Computed values

LAK on r2SCAN+rVV10 geometries run on Se-substituted 2H-WS2 (P63/mmc, 6.25% of the S sublattice, 2.3×10²¹ dopants/cm³), periodically doped bulk layered solid, neutral dopants, cell held at the pristine r2SCAN+rVV10 size and shape, no spin-orbit interaction (remark: not checked against measurements) finished: electron–dopant scattering potential (rms matrix element × cell volume) for states 1.14 Å⁻¹ apart and 0.01 eV from the band edge = 4 eV Å³
r2SCAN+rVV10 run on H-terminated Ge(111) (one H per surface Ge atom), etch step (*Ge)SiI3 + HCl(g) → *GeH + SiI3Cl(g) (HCl breaking the last Si-Ge back bond), 1.25 nm² surface cell (remark: not checked against measurements) finished: binding energy of the reactant to the surface (negative if bound) = -0.23 eV, relative energy of the separated products (separated reactants = 0) = -0.21 eV, energy of reaction from infinitely separated reactants to surface-bound products prior to desorption = -0.57 eV, desorption energy of the gas-phase product = 0.36 eV
r2SCAN meta-GGA run on amorphous In-Ga-Zn oxide (In:Ga:Zn = 2:3:1), Ga atom (bonded to 5 O; 3.80 Å from the defect) at an O vacancy (charge +2; the missing O was bonded to 4 In; nearest metals In at 2.2 Å, In at 2.4 Å, In at 2.6 Å, Ga at 2.7 Å and In at 2.8 Å) (remark: such values missed their lab check; a learned potential made the glass) finished: ⁷¹Ga NMR quadrupolar coupling parameter C_Q = 10.9 MHz, ηQ = 0.73
r2SCAN+rVV10 run on fluorinated bixbyite In2O3(111) with 3.4 F/nm², ligand transfer F* + AlCl(CH3)2 → CH3* + AlFCl(CH3), which hands CH3 to a top In atom (originally bonded to 3 O and 3 F), 1.78 nm² surface cell (remark: the reagent may bind far more strongly at the surface's O) finished: ZPE correction to the activation energy from the adsorbed state = 0.01 eV, zero-point correction to the adsorption energy before reaction = 0.05 eV
rev-vdW-DF2 run on bare (111)-oriented platinum surface, ordered monolayer of the carboxylic acid C7H6O2 (R-COOH → RCOO* + ½ H2, R = phenyl), 3.75 molecules/nm², 1 per cell (remark: this kind of calculation missed its lab check; such tilts were far too large) finished: inclination of the molecular tails to the surface normal = 10 °
r2SCAN+rVV10//rev-vdW-DF2 run on HCOOH* dissociation to COOH* + H* on CO/Rh(211) with 9.4 CO species/nm², surface cell area 1.07 nm² (remark: the same calculation in rev-vdW-DF2 missed its lab check on clean surfaces' barriers; the barrier may be too high, as the path starts above the reactants' lowest state; the slab's lower magnetic state isn't used) finished: transition-state energy relative to the adsorbed reactant = 0.97 eV, ETS(covered) − ETS(clean), both relative to the gas phase = 1.07 eV
r2SCAN meta-GGA run on amorphous indium gallium zinc oxide with an atomic ratio of In:Ga:Zn = 3:1:2, In atom (bonded to 7 O; to 5 O without the defect; 2.85 Å from the defect) at interstitial H (charge +1; as a hydroxyl; nearest metals Zn at 2.5 Å, In at 2.5 Å, In at 2.8 Å, In at 2.9 Å and Ga at 2.9 Å) (remark: not checked against measurements; a learned potential made the glass; without the cell's charged background, about 0.2 eV higher per unit of positive charge; with the core hole its sign may differ) finished: initial-state In 1s binding energy relative to the average for indium in the defect-free film = 0.37 eV, initial-state indium 1s core-electron binding energy minus that of the same atom without the defect = 0.17 eV
harmonic transition-state theory on r2SCAN+rVV10//rev-vdW-DF2 run on decomposition of adsorbed HCOOH to adsorbed HCO and adsorbed OH on Ru(0001) with 5.9 preadsorbed O atoms per nm², surface cell area 1.02 nm² (remark: the same calculation in rev-vdW-DF2 missed its lab check on clean surfaces' barriers; the barrier may be too high, as the path starts above the reactants' lowest state; any barrier to entering the layer is left out) finished: common logarithm of the reaction probability per surface collision from the gas phase at 300 °C, layer blocking not included = -1.8
RPBE on r2SCAN geometries run on OsAl (space group Pm-3m), Mn migration by the vacancy mechanism, on Os's site, paired with a vacancy of Os (remark: not checked against measurements; an upper bound; activation energies built on it missed their lab check) finished: migration barrier in all three dimensions = 2.78 eV, highest saddle-point energy for solute jumps, relative to the most stable solute–vacancy pair = 2.11 eV
transition-state theory on RPBE//r2SCAN+rVV10 run on hydroxylated anatase TiO2(001), with 4.7 terminal OH per nm², reaction OH* + phenol → OPh* + H2O (surface group's replacement), 1.28 nm² cell (remark: not checked against measurements) finished: base-10 logarithm of the per-site rate (s⁻¹, per free site) of barrier crossing from the gas at 1 Torr and 100 °C = -13.9, base-10 logarithm of the per-site rate (s⁻¹, per free site) of barrier crossing from the gas at 1 Torr and 200 °C = -11.0, base-10 logarithm of the per-site rate (s⁻¹, per free site) of barrier crossing from the gas at 1 Torr and 300 °C = -9.1, base-10 logarithm of the per-site rate (s⁻¹, per free site) of barrier crossing from the gas at 1 Torr and 400 °C = -7.7
PBEsol on r2SCAN geometries run on added La atom in a-HfSiO4, total charge +3, sample mean over the set of cells (remark: not checked against measurements; a learned potential made the glass; a lower path may be missing; the glass settles at the lowest site, which raises the barrier) finished: migration energy barrier to a distance of 10 Å, referenced to the lowest site = 3.00 eV
ωB97M-V/C-PCM//B3LYP-D4 run on Si(OSiH3)2(SiH3)-H + H2SO5 reaction in water oxidizing the Si-H bond (cluster model of silicon's native oxide), 3 more H2O in the explicit shell, preassociated etchant at 1 mol/L, alternative to the lowest route, oxidation in one elementary step (remark: this method missed its lab check) finished: overall free-energy barrier ΔG‡ (25 °C, largest climb from the reactants or any earlier minimum) = 147.0 kJ mol⁻¹
ωB97M-V//r2SCAN+rVV10 run on α-AlF3(01-12) with one extra AlF3 formula unit, ligand transfer F* + AlCl3 → Cl* + AlFCl2, which hands Cl to the added Al atom (originally bonded to 5 F), 1.92 nm² surface cell (remark: not checked against measurements) finished: initial-state adsorption energy E_ads (negative values indicate binding) = -2.46 eV, ΔEr from isolated reactants to desorbed products = 0.06 eV, energy change from the separated reactants to the products as adsorbed, desorption not included = -1.48 eV, product desorption energy = 1.54 eV
ωB97M-V//ωB97X-D3(BJ) run on gas-phase dissociative electron attachment e⁻ + LaCl2(OEt) → LaCl2⁻ + OEt (remark: not checked against measurements; a structure keeps a stray imaginary mode) finished: thermodynamic threshold (T = 0 K) = 3.74 eV
RPBE//r2SCAN+rVV10 run on Al0.5Ga0.5N(0001) otherwise covered with H, reaction CH3* + H* → CH4(g) (recombinative desorption) at two neighbouring top atoms (Ga-CH3 and Ga-H), three in four outer atoms covered by H, A = 1.02 nm² (remark: r2SCAN+rVV10 missed its lab check on barriers; one random arrangement of the alloy) finished: activation energy = 2.23 eV, reverse activation energy relative to the adsorbed products = 0.57 eV
GGA-PBEsol run on Cu substituting for Ta at the (10-12) twin boundary in WC-type TaN, one solute atom per 0.69 nm² (remark: not checked against measurements) finished: Rice-Wang change in cleavage work per impurity atom (negative when embrittling), impurity at its minimum-energy site on either cleaved surface = -1.68 eV
HSE06 on r2SCAN+rVV10 geometries run on HfS2 in space group P-3m1 doped to 1.7×10²¹ cm⁻³ with N on the S sublattice (5.56% of sites), periodically doped bulk layered solid, neutral dopants, cell held at the pristine r2SCAN+rVV10 size and shape, no spin-orbit interaction (remark: this method missed its lab check) finished: hole Drude effective mass = 0.898 m_0, bare free-carrier plasmon energy = 1.59 eV
r2SCAN+rVV10 run on α-cristobalite SiO2(101) with a single-silanol density of 4.9 nm⁻², band of the bend of OH bonded to Si (mixed with the Si-O stretch of OH bonded to Si; motion of the slab's own bonds; the highest in wavenumber of 3 such; one mode per cell) at the reacting site after the step Ta-O-H* + HfCl4 → Ta-O-HfCl3* + HCl (earlier: TaCl5 binds at O-H and loses Cl as HCl, then H2O replaces the grafted group's Cl with OH, releasing HCl (four times)), cell area 1.6 nm² (remark: the product may have lower forms) finished: contrib. of named motion to band = 47 %
rev-vdW-DF2 run on isolated Cl adatom on 2% biaxially compressed free-standing monolayer 2H-MoS2 (remark: not checked against measurements) finished: formation energy of the neutral defect relative to gas-phase Cl2 = 0.44 eV
r2SCAN meta-GGA run on amorphous In-Zn oxide (In:Zn = 1:3), Zn atom (bonded to 4 O; 3.64 Å from the defect) at an O vacancy (charge +2; the missing O was bonded to 4 Zn; nearest metals Zn at 1.9 Å, Zn at 2.1 Å, Zn at 2.4 Å, Zn at 2.9 Å and Zn at 2.9 Å) (remark: such values missed their lab check; a learned potential made the glass) finished: QCC C_Q for Zn-67 = -19.0 MHz, ηQ = 0.71
a mean-field microkinetic model on r2SCAN+rVV10//rev-vdW-DF2 (worse than guessing on published processes) run on thermal ALD of Ni2Al3 on Al-terminated Ni2Al3(10-11) from Ni(CH2CHCH2)Cp, then Al(N(CH3)2)3, then H2, doses: 10 Pa for 2 s then 100 Pa for 10 s then 100 Pa for 10 s, with 5 s purges (remark: this model missed its lab check; growth from the precursor alone may be false; the model has no sink for the precursor's carbon, so any that stays limits growth; no growth of Ni2Al3, with solid AlN favoured; that may be false, as this functional puts deposition too far uphill) finished: net Al deposition per ALD cycle at 100 °C = 0.00 atoms/nm², net Ni deposition per ALD cycle at 100 °C = 0.00 atoms/nm²
r2SCAN ΔSCF on r2SCAN+rVV10 geometries run on hydroxylated (-111) surface of monoclinic ZrO2 with 4.5 bridging OH groups per nm², surface O atom (bonded to 3 Zr, and to Ti of the adsorbate; 0.9 Å below the adsorbate-free surface's top heavy atom) beside intact adsorbed Ti(NMe2)4, θ = 0.75 nm⁻² (remark: its lab check passed, but had no case like this; a bond of the surface opens) finished: O 1s BE (vs. E_vac of the adsorbate-free surface, one-point calibration to experiment) = 534.17 eV, binding energy offset of the oxygen 1s photoemission peak from the substrate's own peak = -0.49 eV, initial-state contribution to the O 1s core-level shift relative to the substrate peak = -0.27 eV, final-state relaxation term in BE(O 1s) − BE(substrate O 1s) = -0.22 eV
DD-PBE0 on HSE06 geometries run on zinc blende GaAs (space group #216), vacancy–arsenic defect pair (V_Ga–As_Ga), charge -2, spin 1/2, about Cs symmetry, nucleus: As with 3 Ga at 2.46 Å and 1 As at 2.58 Å, with the most spin finished: quadrupole coupling constant e²qQ/h of ⁷⁵As = 83.4 MHz, net spin within the atom's Voronoi cell = 0.164 electrons
DD-PBE0 on HSE06 geometries run on alpha-Al2O3, yttrium–lanthanum defect pair (Y_Al–La_Al), charge -1, spin 1/2, about C1 symmetry, nucleus: O with 3 Al at 1.78 to 1.97 Å and 1 La at 2.18 Å, 3.19 Å from the atom with the most spin finished: isotropic part of the ¹⁷O hyperfine tensor = -61.5 MHz, anisotropic ¹⁷O hyperfine coupling constant b (A∥ = a + 2b) = -7.44 MHz, ¹⁷O CQ = 3.62 MHz, net spin within the atom's Voronoi cell = 0.112 electrons
r2SCAN+rVV10 run on a shorted capacitor of wurtzite ZnO (0001) between Re(0001) electrodes, 8 cation planes thick, hcp Re strained to fit the film, single domain (remark: the same calculation in HSE06 missed its lab check; an interface reacted; a band edge is near the Fermi level in r2SCAN+rVV10, so carriers may spill into the film) finished: Φn (P pointing away from the interface) = -0.86 eV, n-type Schottky barrier with polarisation pointing towards the interface = -0.04 eV, hole Schottky barrier height with polarization pointing away from the interface = 2.04 eV, p-type SBH (polarization into the interface) = 1.22 eV
RPBE on rescaled r2SCAN geometries run on Re (space group P63/mmc), free-standing 1.19 nm thick (10-10) film, 10 atomic layers, both faces Re-terminated and cut 0.80 Å above the next layer, 300 K, current along [0001] (remark: not checked against measurements) finished: ballistic electrical conductance per unit width with a rigid -0.2 eV shift of the Fermi level = 17.1 G₀/nm, ballistic electrical conductance per unit width with a rigid -0.1 eV shift of the Fermi level = 17.4 G₀/nm, ballistic electrical conductance per unit width with a rigid +0.1 eV shift of the Fermi level = 15.6 G₀/nm, ballistic electrical conductance per unit width with a rigid +0.2 eV shift of the Fermi level = 15.7 G₀/nm
ωB97M-V/C-PCM//B3LYP-D4 run on oxidation in water of the germanium–hydrogen bond of GeH2(GeH3)-H, a cluster representing germanium, by H2SO5, one-step oxidation mechanism, with 3 additional explicit waters, etchant as a preformed complex at 1 M (remark: this method missed its lab check; the change with temperature is unreliable; B3LYP-D4 and ωB97M-V disagree, so the saddle may be misplaced; probably too high, as this functional overestimates saddles with a long O-O bond; ωB97M-V's barriers for Ge and SiGe are far above those from measured etch rates) finished: log10 of the Eyring rate constant per bond (s⁻¹) at 80 °C and 1 M preassociated etchant = -11.3, log10 of the Eyring rate constant per bond (s⁻¹) at 130 °C and 1 M preassociated etchant = -9.2
transition-state theory on r2SCAN+rVV10 run on Si(111) surface with H termination, reaction GeH3(g) + H* → GeH4(g) (abstraction by a radical) at a surface Si atom, 1.15 nm² surface cell (remark: this method missed its lab check on barriers; a barrierless path may exist) finished: base-10 logarithm of the per-site rate (s⁻¹, per free site) of barrier crossing from the gas at 1 Torr and 400 °C = 4.4, base-10 logarithm of the per-site rate (s⁻¹, per free site) of barrier crossing from the gas at 1 Torr and 600 °C = 4.3, base-10 logarithm of the per-site rate (s⁻¹, per free site) of barrier crossing from the gas at 1 Torr and 800 °C = 4.4, base-10 logarithm of the per-site rate (s⁻¹, per free site) of barrier crossing from the gas at 1 Torr and 1000 °C = 4.4
r2SCAN + T-matrix and Boltzmann transport run on m-HfO2, magnesium on the hafnium site, defect charge +1, spin moment 1 μB, n_def = 1×10²⁰ cm⁻³, scattering by free carriers excluded, direction-averaged (remark: this method missed its lab check on dopants that give free carriers; the defect's scattering is probably a little low; leaves out scattering by the defect's spin or reorientation; the host's anharmonic force constants fit less well than usual; rough, as a distortion around the defect is nearly unstable) finished: lattice thermal conductivity at 300 K with a boundary scattering length of 20 nm = 4.20 W/(m K), lattice thermal conductivity at 300 K with a boundary scattering length of 100 nm = 5.77 W/(m K), lattice thermal conductivity at 300 K with a boundary scattering length of 1000 nm = 7.60 W/(m K)
r2SCAN-D4/SMD//B3LYP-D4 with no outer waters run on aqueous complexation reaction [Ir(H2O)6]³⁺ + SO4²⁻ = [Ir(SO4)(H2O)5]⁺ + H2O, ligand, in any protonation state: sulfate (remark: the same calculation in ωB97M-V/SMD missed its lab check; the method's mean absolute error on like measurements is 10.1 log units) finished: log K for binding at 25 °C = 21.7
r2SCAN+rVV10 run on GaN, layered hexagonal, buckling suppressed by constraint, cation-site dopants Zn (16.7%) and Ti (16.7%), wz (0001) in-plane lattice, ε∥ = 0%, 1 SQS, Ga32Zn8Ti8N48 finished: effective coordination number of nitrogen = 3.2, mean bond length around N = 1.873 Å
BEEF-vdW on rev-vdW-DF2 geometries run on pristine RuAl(110), ordered monolayer of the alcohol C12H26O (R-OH → RO* + ½ H2, R = dodecyl) (remark: this kind of calculation missed its lab check; r2SCAN+rVV10's magnetism here may be an artefact) finished: packing density with the lowest energy per molecule among 3.19, 3.99 and 5.32 = 3.99 molecules/nm²